1. BaAc2NpN5 (Immm): r2SCAN hole mass (along c) 0.38 m_e, hole mass (along b) 1.1 m_e, hole mass (along a) 1.8 m_e
2. FeH10C8O12 (P-1): r2SCAN+U+rVV10 hole mass (at 11° from [10−1]) 8.5 m_e
3. CaSnN2 (Pna21): r2SCAN hole mass (along c) 0.72 m_e, hole mass (along b) 5.0 m_e, hole mass (along a) 9.2 m_e
4. Ag2MgGeS4 (Pmn21): r2SCAN hole mass (along a) 0.48 m_e, hole mass (along c) 2.6 m_e, hole mass (along b) 4.0 m_e
5. C15H12N2O3 (P21): r2SCAN+rVV10 hole mass (along b) 9.2 m_e, hole mass (along [101]) 18 m_e
6. Tl4PuS4 (C2/m): r2SCAN+rVV10 hole mass (at 4° from a) 0.62 m_e, hole mass (along b) 0.77 m_e, hole mass (at 4° from the normal to the ab plane) 5.8 m_e
7. Li2HgZnF6 (R3): r2SCAN hole mass (in the ab plane) 6.3 m_e, hole mass (along c) 4.9 m_e
8. Ba3NdRu2O9 (P63/mmc): r2SCAN hole mass (in the ab plane) 12 m_e, hole mass (along c) 11 m_e
9. Zr(HPO4)2 (I41cd): r2SCAN hole mass (in the ab plane) 45 m_e, hole mass (along c) 1.7 m_e
10. C15H14O3 (Pc): r2SCAN+rVV10 hole mass (along b) 6.4 m_e, hole mass (at 3° from c) 19 m_e
11. PtSnO4 (Cmmm): r2SCAN hole mass (along c) 1.4 m_e, hole mass (along a) 1.6 m_e, hole mass (along b) 1.8 m_e
12. Cd(H2PO3)2·H2O (P-1): r2SCAN+rVV10 hole mass (at 22° from [1−10]) 3.0 m_e, hole mass (at 18° from [101]) 3.5 m_e, hole mass (at 14° from [110]) 12 m_e